1. C₁₆H₁₂N₈S₂ [P1̄]: HSE06+D3 (remark: doubtful) hole eff. mass (directional harmonic avg.) 4.107 m_0
2. BeCd₆S₇ [R3]: r²SCAN hole eff. mass (directional harmonic avg.) 0.406 m_0, Voigt–Reuss–Hill shear modulus 21.03 GPa, polycrystalline Young's modulus (Hill) 56.92 GPa, elastic modulus C11 97.95 GPa, elastic modulus C12 49.88 GPa
3. GeHfO3 [Pm-3m], at 6 GPa: r²SCAN (remark: doubtful) hole eff. mass (directional harmonic avg.) 1.625 m_0
4. Cd₂CsH₃O₁₀S₂ [C2/m]: AM05 hole eff. mass (directional harmonic avg.) 2.422 m_0
5. bismuth selenide iodide [P2₁/m]: LDA (VWN) hole eff. mass (directional harmonic avg.) 1.886 m_0
6. C6H8As2 [P21/c]: r²SCAN+D3(BJ) hole eff. mass (directional harmonic avg.) 0.425 m_0
7. TeAsI [P21/m], +1.2% biaxial strain in the (100) plane: LDA hole eff. mass (directional harmonic avg.) 0.734 m_0
8. AuGaS₂ [P4₂/m]: r²SCAN (remark: doubtful) hole eff. mass (directional harmonic avg.) 1.095 m_0
9. Cl₆LuNa₃ [R3̄]: TASK hole eff. mass (directional harmonic avg.) 1.372 m_0
10. GeS₂Se₂Sn [Cm], +2% biaxial strain in the (100) plane, other dimensions held: AK13 (remark: doubtful) hole eff. mass (directional harmonic avg.) 0.860 m_0
11. MgPb₅SeTe₅ [P3m1]: r²SCAN hole eff. mass (directional harmonic avg.) 0.148 m_0
12. Ba3SrSi2O8 [Amm2]: GGA-PBEsol hole eff. mass (directional harmonic avg.) 1.637 m_0
13. O₈PSbSrZr [Cm], on the lattice of SrZrSbAsO8: WC (remark: doubtful) hole eff. mass (directional harmonic avg.) 4.308 m_0
14. AsBaHfO₈P [Cm], +2.4% biaxial strain in the (100) plane, other dimensions held: mBJ (remark: doubtful) hole eff. mass (directional harmonic avg.) 5.927 m_0
15. C₁₇H₂₂B₁₀ [P1̄], at 1 GPa: AK13 (remark: doubtful) hole eff. mass (directional harmonic avg.) 6.295 m_0
16. ordered Hg₀.₂Zn₀.₈Te [R3m]: GGA-PBEsol hole eff. mass (directional harmonic avg.) 0.149 m_0